First-principles data

## c-Si, pair made of a N interstitial defect and Ge at a substitutional site, charge 0, Cs symmetry, local vibrational mode: the 2nd highest of 3 found about its light atoms
RPBE at r2SCAN's lattice results
remark: further local modes may be missing
harmonic wavenumber (64-site cell, one k-point): 741 cm-1

## c-In2O3, pair made of Si incorporated on the In sublattice and N incorporated on the O sublattice, charge 0, C1 symmetry, local vibrational mode: the highest of 7 found about its light atoms, shared by the defect's Si and N
PBEsol at r2SCAN's lattice results
remark: its lab check passed, but had no case like this; the structure may be metastable in r2SCAN
harmonic wavenumber: 842 cm-1

## surface-hydroxylated α-Al2O3(0001) with bridge-bonded OH at an areal density of 15.3 nm⁻², band of the O-H stretch of weakly hydrogen-bonded OH bonded to two Al (3 modes per cell) at the reacting site before the step O-H* + O-HfCl3* → (O)2HfCl2* + HCl (earlier: HfCl4 binds at O-H and loses Cl as HCl), cell area 1.4 nm²
DFT (PBEsol) results
remark: such values missed their lab check in r2SCAN+rVV10
harmonic wavenumber (intensity-weighted mean): 3541 cm-1

## Ge(100)-2×1 saturated with one OH and one H per dimer (OH groups aligned on one side of the row), band of the antisymmetric C-H stretch of CH3 bonded to N (the highest in wavenumber of 3 such; one mode per cell) at the reacting site after the step O-H* + Hf(NEtMe)4 → O-Hf(NEtMe)3* + HNEtMe, cell area 1.3 nm²
DFT (PBEsol) results
remark: the product may have lower forms
harmonic wavenumber: 3024 cm-1

## hydroxylated monoclinic HfO2(-111), with 2.3 terminal OH and 2.3 bridging OH per nm², band of the bend of OH bonded to two Hf (mixed with the Hf-O stretch of OH bonded to two Hf; the 4th highest in wavenumber of 5 such; one mode per cell) at the reacting site after the step (O)2HfCl2* + H2O → (O)2HfCl(OH)* + HCl (earlier: HfCl4 binds at O-H and loses Cl as HCl, then the grafted group loses Cl as HCl to another O-H), 1.3 nm² cell
rev-vdW-DF2 results
remark: such values missed their lab check in r2SCAN+rVV10; the product may have lower forms; less sure, as it couples to atoms that were held
harmonic wavenumber: 612 cm-1

## gaseous GeS2⁺, doublet, cation of: germanium disulfide
ωB97X-D3(BJ) results
harmonic wavenumber (mode 1 of 4 in ascending order): 98 cm-1
harmonic wavenumber (mode 2 of 4 in ascending order): 118 cm-1
harmonic wavenumber (mode 3 of 4 in ascending order): 372 cm-1
harmonic wavenumber (mode 4 of 4 in ascending order): 560 cm-1

## amorphous SiO2 with 4.1 OH/nm², band of the antisymmetric deformation of CH3 bonded to N (4 modes per cell) at the reacting site after the step O-H* + SiMe3(NMe2) → O-SiMe2(NMe2)* + CH4, cell area 1.5 nm²
r2SCAN+rVV10 results
remark: such values missed their lab check in r2SCAN+rVV10; one small patch, and a learned potential made the glass; noisy force constants; the product may have lower forms
harmonic wavenumber (intensity-weighted mean): 1493 cm-1
harmonic wavenumber with D in place of H: 1071 cm-1

## 4H-CSi (P6_3mc, hexagonal), Si-on-C antisite defect, 4H polytype, charge 0, C3v symmetry, local vibrational mode: the highest of 2, mainly a stretch of Si-Si, in a phonon gap
RPBE at r2SCAN's lattice results
remark: its lab check passed, but had no case like this
harmonic wavenumber: 667 cm-1

## β-Si3N4(0001) functionalized with NH2 at 6.0/nm² and NH at 6.0/nm², band of the bend of NH bonded to two Si (2 modes per cell) at the reacting site before the step Mo(CO)6 → Mo(CO)5* + CO, cell area 1.5 nm²
rev-vdW-DF2 results
remark: such values missed their lab check in r2SCAN+rVV10
harmonic wavenumber (intensity-weighted mean): 1187 cm-1

## cubic O3Y2 (Ia-3, cubic), pair made of N incorporated on the O sublattice and F incorporated on the O sublattice, charge 0, C1 symmetry, local vibrational mode: the only one
HSE06 at r2SCAN's lattice results
remark: its lab check passed, but had no case like this; may lie within the host's longitudinal optical band
harmonic wavenumber: 652 cm-1

## 2H-WSe2 (P63/mmc), vacancy of W next to interstitial H, 2H polytype, at the measured lattice, charge -1, C2v symmetry, local vibrational mode: the highest of 3, an asymmetric W-H-W stretch
RPBE results
remark: the ground state's spin is unsure; may depend on the cell's size and k-points; rough, as the stretch pulls hard on its neighbours
harmonic wavenumber: 1270 cm-1

## AlN(10-10) slab with a single H adsorbed on every top-layer N and a single NH2 on every top-layer Al, band of the N-C stretch of CH3 bonded to N (mixed with the N-C stretch of CH2 bonded to C and N; skeletal bend at Hf bonded to five N; the highest in wavenumber of 3 such; one mode per cell) at the reacting site after the step N-H* + Hf(NEtMe)4 → N-Hf(NEtMe)3* + HNEtMe, cell area 0.9 nm²
r2SCAN+rVV10 results
remark: noisy force constants; the product may have lower forms
harmonic wavenumber: 1139 cm-1